[r2SCAN+rVV10] LiAg5Br2Cl4 in #38: average Bader charge of Li = 0.90 e, average Bader charge of Ag = 0.55 e, average Bader charge of Br = -0.49 e, average Bader charge of Cl = -0.66 e
[HSE06] Sr3AlSb3 (strontium aluminum antimonide) in #64: computed direct gap Eg^dir = 1.03 eV, computed band gap with SOC = 0.83 eV, computed smallest same-k valence-to-conduction gap with SOC = 0.83 eV [measured: band gap 0.7 eV]
[r2SCAN] SrNi5Ge2 (strontium nickel germanide) in #71: minimum nickel–germanium bond distance d_min = 2.28 angstrom, minimum strontium–germanium bond distance d_min = 3.05 angstrom
[r2SCAN] NbV2W3 in C2/m: average Bader charge of Nb = 0.33 e, average Bader charge of V = 0.46 e, average Bader charge of W = -0.42 e
[r2SCAN+U] BiCoFeO5 (bismuth cobalt iron oxide) in #55: bismuth 6s occupation number per atom = 1.6, barycentre of the filled part of the Bi 6s band referenced to the Fermi energy = -8.77 eV, bismuth 6p occupation number per atom = 1.2, barycentre of the filled part of the Bi 6p band referenced to the Fermi energy = -4.55 eV, cobalt 3d occupation number per atom = 7.1, barycentre of the filled part of the Co 3d band referenced to the Fermi energy = -2.66 eV
[r2SCAN+U] U2O2Cl4F in Cmmm: electron effective mass = 3.10 m0
[r2SCAN+U] LiPuBr3 (lithium plutonium bromide) in #11: volume per atom = 32.5 Å3/atom
[r2SCAN+SOC] Na3BN2 in P21/c: valence-band spin splitting = 0.00 meV, valence-band spin-splitting coefficient α = 0.00 eV Å, energy separation of the spin-split conduction bands = 0.00 meV, k-linear conduction-band spin-splitting coefficient = 0.00 eV Å
[r2SCAN] PrHo3S6 (praseodymium holmium sulfide) in #11: electron effective mass = 0.71 m0
[r2SCAN+U] Na3FeO3 (sodium iron oxide) in #9: heat of formation = -1.69 eV/atom
[r2SCAN] Ni-Pt-Cu compound Ni3Pt7Cu2 in #69: net magnetic moment μ = 0.36 μB per atom
[r2SCAN] Y-Cu-In compound YCu4In8 in #139: avg. Bader vol. (Y) = 18.2 Å³, avg. Bader vol. (Cu) = 15.6 Å³, avg. Bader vol. (In) = 22.2 Å³